HSE run on near-interface V_C for SiO2 on polar-face 4H-SiC (model 3), 1.2 Å into the 4H-SiC from interface 1, the Si face, (0001), of 4H-SiC against SiO2, at a site bonded to 4 Si (remark: one site in one model; a metastable level; the defect moves or rebonds away from this site; this method missed its lab check; includes rebonding) finished: vertical level above valence band of 4H-SiC (charge +1 to 0) = 2.51 eV, relaxation energy after the vertical transition (charge +1 to 0) = 1.31 eV, vertical level above valence band of 4H-SiC (charge 0 to +1) = 0.16 eV, relaxation energy after the vertical transition (charge 0 to +1) = 1.04 eV, mass-weighted displacement ΔQ between the charge states (+1/0) = 9.7 amu^½ Å